Calculated properties

## GaAl2As2Sb [P1]
HSE06 results
calculated largest gap near EF: 0.856 eV
calculated E_gap (HOMO-LUMO): 0.856 eV